{"compound": "perovskite CaTiO3 with 1 Sc for Ti and 1 interstitial H in 8 formula units", "system": "lowest arrangement found, stress-free, space group P1, pseudocubic axes a ≤ b ≤ c", "method": "DFT-PBEsol", "remark": "not checked against measurements", "a-axis length [angstrom]": 3.803, "b-axis lattice constant [angstrom]": 3.828, "cell length c [angstrom]": 3.873, "Vf.u. [Å^3]": 56.37, "average inter-octahedral bond angle at the shared anions [°]": 151.7, "maximum lattice angle deviation from 90° [°]": 1.4}
{"compound": "bare ZrN(100)", "system": "ordered monolayer of the thiol C10H5F17S (R-SH → RS* + ½ H2, R = 1H,1H,2H,2H-perfluorodecyl), 3.18 molecules per nm², 2 per cell", "method": "optB88-vdW on rev-vdW-DF2 geometries", "remark": "this kind of calculation missed its lab check; such changes were mostly too negative; noisy by about 0.05 eV", "ΔΦ [eV]": 2.12}
{"compound": "2H-WSe2 (P63/mmc) with Ti on 4.17% of the W sites (6.7×10²⁰ cm⁻³)", "system": "bulk layered crystal, periodic array of neutral dopants, at the undoped r2SCAN+rVV10 lattice, no spin-orbit coupling", "method": "TASK on r2SCAN+rVV10 geometries", "remark": "not checked against measurements; its carriers are neither clearly free nor bound; the valence band edge is ill-defined", "computed mean energy of the in-gap dopant band (minority spin, VBM = 0) [eV]": 0.17, "computed E_min − EV for the minority-spin impurity band in the band gap [eV]": 0.12, "computed in-gap impurity band (IB) upper edge for minority spin (VBM = 0) [eV]": 0.27, "in-gap impurity band (IB) occupancy for minority spin [%]": 0.0, "Ti character of the minority-spin in-gap impurity band [%]": 15, "contribution of the atoms neighboring Ti to the minority-spin in-gap impurity band [%]": 11}
{"compound": "4H-SiC:V (P63mc, [V] = 1.3×10²¹ cm⁻³, 2.78% of C sites)", "system": "neutral dopants in a periodic cell, on a hexagonal site adjacent to 4 Si, pure-host r2SCAN lattice, site symmetry m, spin-orbit coupling excluded", "method": "DFT-r2SCAN", "remark": "not checked against measurements; another form is close in energy, and other methods may prefer it; other states lie between the host-like edges", "computed change in the gap between the host-like VBM and CBM on doping [eV]": 0.072}